{"formula": "Ba1 O3 Pd1", "sg": "P6_3/mmc", "xc": "PBEsol+DMFT", "largest lasting moment of a d shell in the paramagnet [μB]": 0.042, "largest instantaneous moment of a d shell [μB]": 1.105}
{"formula": "Au2 Co1 Sn4", "sg": "C2/m", "xc": "PBEsol+DMFT", "largest lasting moment of a d shell in the paramagnet [μB]": 0.208, "largest instantaneous moment of a d shell [μB]": 1.361, "mass enhancement of the quasiparticles": 1.197}
{"formula": "Cd1 Cr2 O6 V1", "sg": "R3", "case": "+3% axial strain in the [11-20] direction", "xc": "PBEsol+DMFT", "largest lasting moment of a d shell in the paramagnet [μB]": 2.912, "largest instantaneous moment of a d shell [μB]": 3.057}
{"formula": "B2 Co1 O6 Pb1", "sg": "R-3", "xc": "PBEsol+DMFT", "largest lasting moment of a d shell in the paramagnet [μB]": 2.841, "largest instantaneous moment of a d shell [μB]": 2.871}
{"formula": "Cr1 H6 Na3", "sg": "C2/m", "case": "-0.5% (001) biaxial strain", "xc": "PBEsol+DMFT", "largest lasting moment of a d shell in the paramagnet [μB]": 3.282, "largest instantaneous moment of a d shell [μB]": 3.458}
{"formula": "tetragonal SrCuO2", "case": "+1.5% axial strain in the [001] direction", "xc": "PBEsol+DMFT", "largest lasting moment of a d shell in the paramagnet [μB]": 0.163, "largest instantaneous moment of a d shell [μB]": 0.750, "mass enhancement of the quasiparticles": 1.601}
{"formula": "Mo1 Se2 Te4 V2", "sg": "P3m1", "xc": "PBEsol+DMFT", "largest lasting moment of a d shell in the paramagnet [μB]": 0.773, "largest instantaneous moment of a d shell [μB]": 2.011, "mass enhancement of the quasiparticles": 1.753}
{"formula": "V6 W1", "sg": "R-3", "case": "constrained to the Ta6W lattice", "xc": "PBEsol+DMFT", "largest lasting moment of a d shell in the paramagnet [μB]": 0.860, "largest instantaneous moment of a d shell [μB]": 2.180, "mass enhancement of the quasiparticles": 1.860}
{"formula": "Ni7 W1", "sg": "I4/mmm", "xc": "PBEsol+DMFT", "largest lasting moment of a d shell in the paramagnet [μB]": 0.258, "largest instantaneous moment of a d shell [μB]": 1.043, "mass enhancement of the quasiparticles": 1.734}
{"formula": "RuGe", "sg": "P6/mmm", "xc": "PBEsol+DMFT", "largest lasting moment of a d shell in the paramagnet [μB]": 0.291, "largest instantaneous moment of a d shell [μB]": 1.498, "mass enhancement of the quasiparticles": 1.367}
{"formula": "MnCuZn6", "sg": "P4/mmm", "case": "+3% biaxial strain in the (001) plane", "xc": "PBEsol+DMFT", "largest lasting moment of a d shell in the paramagnet [μB]": 2.646, "largest instantaneous moment of a d shell [μB]": 2.942}
{"formula": "Mn1 Pt3", "sg": "P4/mmm", "case": "+2.4% (001) biaxial strain", "xc": "PBEsol+DMFT", "largest lasting moment of a d shell in the paramagnet [μB]": 3.643, "largest instantaneous moment of a d shell [μB]": 3.792}
{"formula": "Ta5Mn4Fe", "sg": "P4/mmm", "case": "at 16 GPa", "xc": "PBEsol+DMFT", "largest lasting moment of a d shell in the paramagnet [μB]": 0.537, "largest instantaneous moment of a d shell [μB]": 1.747, "mass enhancement of the quasiparticles": 1.433}
{"formula": "anti-CdI2-type dititanium oxide", "sg": "P-3m1", "case": "+2.25% [0001]/[1-100] shear strain", "xc": "PBEsol+DMFT", "largest lasting moment of a d shell in the paramagnet [μB]": 0.063, "largest instantaneous moment of a d shell [μB]": 1.575, "mass enhancement of the quasiparticles": 1.224}
{"formula": "Ag1 Mo1 Pd4", "sg": "Pmmm", "xc": "PBEsol+DMFT", "largest lasting moment of a d shell in the paramagnet [μB]": 0.230, "largest instantaneous moment of a d shell [μB]": 1.853, "mass enhancement of the quasiparticles": 1.139}
{"formula": "vanadium", "sg": "Pm-3n", "xc": "PBEsol+DMFT", "largest lasting moment of a d shell in the paramagnet [μB]": 0.325, "largest instantaneous moment of a d shell [μB]": 1.952, "mass enhancement of the quasiparticles": 1.341}